Computed values

Si(110) surface with each topmost Si atom bonded to one H atom, etch step (*Si)(*SiH)2SiBr + HBr(g) → (*SiH)2SiBr2 + *SiH (HBr breaking the Si-Si back bond), in-plane cell area of 1.25 nm² / r2SCAN+rVV10 (remark: not checked against measurements) / adsorption energy before reaction (negative if bound) -0.21 eV / reaction energy (from the separated reactants to the product) -0.43 eV
Ru2Al3 (I4/mmm), K diffusion by exchange with a vacancy, substitutional on the Al site, paired with V_Al / DFT (r2SCAN) (remark: not checked against measurements; an upper bound; activation energies built on it missed their lab check) / migration barrier (within the (001) plane) 2.21 eV / upper bound on the migration barrier (in all three dimensions) 4.24 eV